amorphous SiO2 with 4.1 × 10¹⁴ Si-CH3 groups/cm², etch step (*O)3Si(CH3) + H2O(g) → (*O)2Si(CH3)(OH) + *OH (H2O breaking the Si-O back bond), at the Si that starts bonded to O at 1.62, O at 1.64, O at 1.67 and C at 1.85 Å, whose 1.62 Å bond breaks, 1.45 nm² cell by RPBE//r2SCAN+rVV10 (remark: r2SCAN+rVV10 missed its lab check on barriers; may include the release of crowding strain; one patch of a glass that a learned potential made; one site of one small amorphous model) => activation energy from the adsorbed state 1.57 eV, ETS (relative to separated reactants) 1.51 eV, reverse activation barrier 1.04 eV